DFT results

With r2SCAN+D3(BJ), we obtain for HfIr₂Ga [#139] (-2.4% isotropic strain within the (001) plane) a V/N of 15.1 Å3/atom.